Calculated properties

| Formula | Symmetry | Functional | n | Optical birefringence |
|---|---|---|---|---|
| LiBe2AlS4 | I-4 | r²SCAN, of the electrons alone | 2.132 | 0.010 |
| strontium thiocyanate | C2/m, monoclinic | r²SCAN, of the electrons alone, at long wavelengths | 1.787 | 0.495 |
| calcium scandate | Pnma, orthorhombic | r²SCAN, of the electrons alone, at long wavelengths | 2.053 | 0.074 |
| LuHfO3F | P21 | r²SCAN, of the electrons alone, at long wavelengths | 1.970 | 0.107 |
| KScTe2 | R-3m, rhombohedral | PBEsol, of the electrons alone | 2.922 | 0.761 |
| KLi2BN2 | I4/mmm, tetragonal | r²SCAN, of the electrons alone, at long wavelengths | 1.821 | 0.199 |
| Na3SrW4O7N5 | P1, triclinic | r²SCAN, of the electrons alone, at long wavelengths | 2.738 | 0.433 |
| HgBe3Te4 | I-42m, tetragonal | r²SCAN, of the electrons alone | 2.856 | 0.087 |